First-principles data

## AuAl2 (Fm-3m), free-standing 2.9 nm thick (100) film, 19 atomic layers, both faces Al-terminated, 300 K, current along [001]
PBEsol on rescaled r2SCAN geometries results
remark: not checked against measurements
ballistic conductance per width G/W at -0.2 eV relative to the Fermi level: 28.1 G₀/nm
ballistic conductance per width G/W at -0.1 eV relative to the Fermi level: 27.9 G₀/nm
ballistic conductance per width G/W at +0.1 eV relative to the Fermi level: 28.4 G₀/nm
ballistic conductance per width G/W at +0.2 eV relative to the Fermi level: 25.6 G₀/nm

## bare α-Al2O3(0001), reaction AlCl3* + pyridine(g) → AlCl3(py)* (py = pyridine) at a top Al atom (originally bonded to 3 O), 1.37 nm² cell
rev-vdW-DF2//r2SCAN+rVV10 results
remark: not checked against measurements; a state may be metastable
reaction energy for uptake of the ligand: 1.10 eV

## AlN(10-10), with one NH2 on each top Al and one H on each top N, band of the rock of CH3 bonded to C (mixed with the rock of CH2 bonded to C and N; the lower in wavenumber of 2 such; 2 modes per cell) at the reacting site after the step N-H* + Hf(NEtMe)4 → N-Hf(NEtMe)3* + HNEtMe, 0.9 nm² cell
DFT-PBEsol results
remark: not checked against measurements; the product may have lower forms; rough, from few k-points
IIR per cell (in-plane, x + y): 9.8 km/mol

## Co (P63/mmc, #194), free-standing (0001) slab, 2.38 nm thick,, 12-atomic-layer-thick film
DFT-PBEsol results
electronic density of states at the Fermi energy, N(EF): 0.774 states/(eV atom)

## DMATMS/Nb(110) adsorption system with a bare substrate surface, 0.81 intact molecules per nm²
r2SCAN+rVV10 results
Bader charge on the adsorbate (net, positive for electron loss): -0.20 e
adsorption-induced work function change: -1.35 eV

## single O adatom on clean TaC(100)
rev-vdW-DF2 results
remark: the same calculation in r2SCAN+rVV10 missed its lab check on barriers
minimum activation energy for surface diffusion by hopping: 1.188 eV

## transition state of the gas-phase oxidative addition Ru(CH3)Cp(CO) + CH3OH → RuH(CH3O)(CH3)Cp(CO), S = 0 pathway
ωB97X-D3(BJ) results
magnitude of the imaginary vibrational frequency: 973 cm-1
Hirshfeld partial charge summed over the first reactant's atoms: 0.22 e

## 4H-SiC (P63mc, #186), Mg–C defect pair (Mg_Si–C_Si), both defects at cubic (k) sites of the Si sublattice, net magnetic moment 1 μB when the charge is -1 and 0 μB when it is -2
DFT-r2SCAN results
remark: such barriers missed their lab check, and real ones can be far lower
classical e⁻ capture barrier (CCD curve crossing, q_initial = -1): 0.55 eV
activation barrier for capture of an electron at charge -1, Marcus model: 0.75 eV

## zircon-type HfSiO4, N–N defect pair (N_O–N_O), lowest-energy configuration for each charge state
DD-r2SCAN results
remark: the pair may not be bound; its two charges lie on unlike sites or axes; not checked against measurements
(0/−2) thermodynamic transition level above the valence band edge: 4.17 eV
dε(0/-2)/dP, referenced to the VBM: 17 meV/GPa
pressure coefficient of EC − ε(0/-2): 7 meV/GPa

## non-crystalline Ga-Zn oxide of metal composition Ga:Zn = 1:5, metal atom (of those within 4 Å) whose 1s level changes most at interstitial H (charge +1)
LAK on r2SCAN geometries results
remark: such values missed their lab check; a learned potential made the glass; some sites include a lasting rearrangement of the glass
⁶⁷Zn nuclear quadrupole coupling constant C_Q (mean absolute value, 22 sites with Zn in that position): 25.4 MHz
min abs(C_Q) of ⁶⁷Zn over 22 sites where the atom is Zn: 12.6 MHz
greatest magnitude of C_Q = e²qQ/h for ⁶⁷Zn among 22 sites where the species is Zn: 50.6 MHz
SD (1σ) of abs(C_Q) for ⁶⁷Zn over 22 Zn sites: 9.2 MHz
absolute ⁷¹Ga C_Q (mean of 6 sites where that metal is Ga): 18.0 MHz
smallest magnitude of the ⁷¹Ga quadrupole coupling constant C_Q over 6 sites where the metal is Ga: 14.1 MHz

## aqueous acid–base equilibrium [Zr(C2H3O2)2(OH)2(H2O)] ⇌ H⁺ + [Zr(C2H3O2)2(OH)3]⁻, ligand, in any protonation state: acetate
ωB97M-V/C-PCM//B3LYP-D4 with no outer waters and a literature proton hydration energy results
remark: the same calculation in ωB97M-V/SMD missed its lab check
pKa (25 °C): 4.2

## V (Im-3m, #229), B at a vacancy trap site, 14 vanadium atoms adjacent to B, counting the energy to form the vacancy, referenced to rhombohedral α-boron
r2SCAN+rVV10 on rescaled r2SCAN geometries results
remark: not checked against measurements; run without spin, though r2SCAN would give the crystal moments
heat of solution without zero-point correction: 0.30 eV

## aqueous cleavage of the Ge-Ge bond of Ge(OGeH3)2(GeH3)-GeH3 (a cluster model of germanium under its native oxide) by F⁻, extra explicit H2O: 3, etchant: 1 mol/L, pathway: direct, no adduct
r2SCAN-D4/SMD//B3LYP-D4 results
remark: this method missed its lab check; the change with temperature is unreliable; ωB97M-V's barriers for Ge and SiGe are far above those from measured etch rates
log10 of the per-bond transition state theory rate in s⁻¹ at 80 °C in 1 M etchant: -5.1

## neutral aqueous hydrolysis of MoO2(OH)–OMoO2OH (a cluster mimicking MoO3) at the Mo–O bond, neat H₂O, hydrolytic route, 4 added explicit H₂O
ωB97M-V/C-PCM//B3LYP-D4 results
remark: this method missed its lab check; includes the metal's uptake of water; the metal may hold too few waters; forms with a further bridge, which can be much lower, were left out
relative Gibbs energy of the pre-reactive complex (25 °C, separated reactants as zero): -21.3 kJ/mol
ΔGTS relative to the free reactants for Mo–O bond scission at 25 °C: 13.1 kJ/mol
relative Gibbs energy of the post-reaction complex (25 °C, separated reactants as zero): 11.4 kJ/mol

## diamond(100)-(2×1), with one H on each dimer atom, recoil ejection of H from the surface, outermost H atom with 1 H-C bond to the surface, recoil along the outward surface normal, 1.01 nm² cell, 0 K
HSE06 on r2SCAN geometries results
remark: the same calculation in r2SCAN missed its lab check on differences between elements' cohesive energies
neutral H removal energy at frozen geometry: 4.70 eV

## (0001)-oriented β-Si3N4 with 6.0 NH2 and 6.0 NH surface species per nm², band of the Hf-N stretch of N bonded to two C and Hf (mixed with the rock of CH3 bonded to N; one mode per cell) at the reacting site before the step N-Hf(NH2)(NMe2)2* + NH3 → N-Hf(NH2)2(NMe2)* + HNMe2 (earlier: Hf(NMe2)4 binds at N-H and loses NMe2 as HNMe2, then NH3 replaces the grafted group's NMe2 with NH2, releasing HNMe2), slab model with a cell area of 1.5 nm²
DFT-PBEsol results
remark: such values missed their lab check in r2SCAN+rVV10
ω_harm: 512 cm-1

## W2C (P-31m, #162), osmium impurity atoms dissolved, rich limits from the elemental reference phases or the onset of spontaneous vacancy formation, neglecting secondary compound phases
DFT-r2SCAN results
remark: not checked against measurements
W-rich equilibrium activation enthalpy of interstitial diffusion, with its most stable site as the zero of energy: 5.50 eV
C-rich equilibrium activation enthalpy of interstitial diffusion, with its most stable site as the zero of energy: 5.54 eV

## diamond cubic Si, Te–Au defect pair (Te_Si–Au_Si), charge 0, spin 1/2, about Cs symmetry, nucleus: Si with 3 Si at 2.32 to 2.36 Å and 1 Au at 2.37 Å, 2.37 Å from the atom with the most spin, mean of 2 alike
DFT-HSE06 results
Voronoi atomic spin population ρ: 0.186 electrons
s contribution to the site's PAW-sphere spin magnetisation: 0.012 electrons
p-orbital spin population in the atom's PAW sphere: 0.069 electrons
integrated d spin density inside the atomic PAW sphere: 0.001 electrons

## AlCo (Pm-3m, #221), uniaxial tension along [111] superimposed on a constant hydrostatic tensile stress of 2 GPa, other stress components relaxed, stress and strain relative to the hydrostatic state
DFT-r2SCAN results
remark: run without spin, though a magnetic state lies lower at the highest stress
transverse strain ε⊥ orthogonal to [1-10] and the load under an applied tensile strain of 1%: -0.2 %
transverse strain ε⊥ orthogonal to [1-10] and the load under an applied tensile strain of 2.5%: -0.4 %
transverse strain ε⊥ orthogonal to [1-10] and the load under an applied tensile strain of 5%: -0.9 %
transverse strain ε⊥ orthogonal to [1-10] and the load under an applied tensile strain of 7.5%: -1.3 %
transverse strain ε⊥ orthogonal to [1-10] and the load under an applied tensile strain of 10%: -1.7 %
transverse strain ε⊥ orthogonal to [1-10] and the load under an applied tensile strain of 12.5%: -2.2 %

## the gas-phase ligand exchange Si(CH3)3(N(CH3)2) + GeH4 → SiH(CH3)2(N(CH3)2) + GeH3CH3
PBE0-D3(BJ)//ωB97X-D3(BJ) results
remark: not checked against measurements
ΔH_rxn at 298 K: 19.4 kJ/mol

## ML WS2, one impact of a neutral 25 eV Ar atom, 0° incidence, targeted 0.1 Å from the highest W, straight-line path 1.77 Å from one top-layer S atom and 1.80 Å from another, 0 K slab, z positive into the surface from the host's highest atom
r2SCAN molecular dynamics results
remark: one trajectory, not a mean
potential energy gained by the system at time 1.2 fs: -0.02 eV
potential energy gained by the system at time 7.1 fs: 0.16 eV
potential energy gained by the system at time 13.1 fs: 1.37 eV
potential energy gained by the system at time 19.4 fs: 5.94 eV
potential energy gained by the system at time 27.1 fs: 13.82 eV
potential energy gained by the system at time 38.6 fs: 18.37 eV

## interstitial H in amorphous In-Zn oxide (In:Zn = 1:3), charge -1, as a hydroxyl whose O is bonded to Zn at 2.00 Å, Zn at 2.08 Å, Zn at 2.10 Å, with the next O 2.09 Å from H
DFT-r2SCAN results
remark: a learned potential made the glass; this method's wavenumbers just missed their lab check
harmonic O-H stretching frequency: 3554 cm-1
O–H bond distance: 0.972 angstrom
Bader charge on H: 0.57 e

## Ge(100)-(2×1), with one H on each dimer atom, O atom (in C4H10AlO; bonded to C and Al) of the adsorbed product of the step Ge-H* + AlMe2(OiPr) → Ge-AlMe(OiPr)* + CH4, coverage 0.78 per nm²
r2SCAN+rVV10 results
remark: the product may have lower forms
length of the O–C bond: 1.42 angstrom
length of the O–Al bond: 1.69 angstrom
z − z(top heavy atom of the adsorbate-free surface): 3.5 angstrom

## SiClF2* → SiF2* + Cl* on Si-terminated HfSi(210) (b < c < a)
rev-vdW-DF2 results
d(Si–Cl) at the transition state for the bond being cleaved: 2.93 angstrom
ν‡ (magnitude of the imaginary frequency, fixed slab): 69 cm-1
transition-state net Bader charge of the adsorbate: -0.93 e
ZPE difference between transition state and initial state: -0.01 eV

## free-standing rutile (P42/mnm) TiO2(110) slab with 6 cation layers, 2×1 surface cell, unpassivated surfaces, 2 Ga_Ti and 1 V_O per 38 Å² supercell, dopants in the first (outermost) cation layer
one-shot HSE06 on r2SCAN+rVV10 orbitals and geometries results
remark: the same calculation in r2SCAN+rVV10 missed its lab check
ΔE_seg(Ga) relative to the middle of the film, < 0 if favorable: -0.294 eV per Ga

## aqueous conversion of [RuO2(C2H3O2)(OH)(H2O)] (trigonal bipyramidal, triplet, ligand bound by 1 carboxyl O) to [RuO(C2H3O2)(OH)3(H2O)] (octahedral, singlet, ligand bound by 1 carboxyl O), balanced by liquid water; ligand, in any protonation state: acetate
r2SCAN-D4/SMD//B3LYP-D4 with no outer waters results
remark: not checked against measurements
change in standard Gibbs free energy at 25 °C: 18.4 kJ/mol

## the reaction ScBr3* → ScBr2* + Br* on Al/Sc-terminated Al3Sc(111) precovered with 8.6 CH3 per nm², 1.16 nm² cell
harmonic transition-state theory on rev-vdW-DF2 results
remark: this method missed its lab check on clean surfaces' barriers; the layer rearranges into a higher form than its reference, and a lower one may exist; the barrier may be too high, as the path starts above the reactants' lowest state; the saddle has no imaginary mode on a rigid slab; may be too fast, as any rise to the separated fragments isn't counted
log₁₀ of the forward rate constant kf (s⁻¹) at 200 °C: -7.4
log₁₀ of the forward rate constant kf (s⁻¹) at 300 °C: -4.1
log₁₀ of the forward rate constant kf (s⁻¹) at 400 °C: -1.8

## hydrogenated a-SiC containing 42 atom % H (Si40C44H60 supercell), one Xe atom, at one cell's bottleneck, in a ring of 9 Si and 9 C atoms, centred 1.31 Å from the nearest atom of the undisturbed glass, closest contact Xe to H 2.27 Å
r2SCAN on r2SCAN+rVV10 geometries results
remark: not checked against measurements; the glass is a bond-switching model
permeation activation energy EP (maximum along the most favorable pathway through the glass, measured from the free gas): 4.07 eV
diffusion barrier (highest point on the lowest-barrier path through the glass, relative to the lowest-energy site): 4.07 eV

## (Y, W):HfO2, antipolar orthorhombic Pbca, Y/(all cations) = 6.25%, W/(all cations) = 3.12%, cell and ions relaxed to zero stress, single Hf29Y2WO64 SQS cell
HSE06 on r2SCAN+rVV10 geometries results
remark: not checked against measurements
computed bandgap energy (counting any defect levels): 4.00 eV

## parallel bilayer of CdI2-type CaCl2 with its upper layer shifted 7/12 of the cell's long diagonal from AbC CaB stacking, AbC AbC at 1/3, with sites lettered bottom first and anions capitalized
r2SCAN+rVV10 results
remark: not checked against measurements
ΔE_stack vs. AbC AbC: -1.03 meV per unit cell
interlayer distance between facing atomic planes: 3.005 angstrom

## hydroxylated m-HfO2(001) with 7.6 bridging OH/nm², band of the antisymmetric Hf-O stretch of O bonded to two Hf and Mo (mixed with the skeletal bend at Mo bonded to Cl and five O; skeletal bend at Hf bonded to seven O; one mode per cell) at the reacting site after the step O-H* + MoO2Cl2 → O-MoO2Cl* + HCl, slab model with a cell area of 1.1 nm²
DFT-PBEsol results
remark: such values missed their lab check in r2SCAN+rVV10; the product may have lower forms; less sure, as it couples to atoms that were held
ω_harm: 642 cm-1

## HfC (Fm-3m), in shear on (001) along [110], other stresses relaxed
RPBE results
shear force per unit deformed area at 1.4% shear strain: 2.35 GPa
shear force per unit deformed area at 3.5% shear strain: 5.87 GPa
shear force per unit deformed area at 7% shear strain: 11.5 GPa
shear force per unit deformed area at 10.5% shear strain: 16.8 GPa
shear force per unit deformed area at 14% shear strain: 21.4 GPa
shear force per unit deformed area at 17.5% shear strain: 25.2 GPa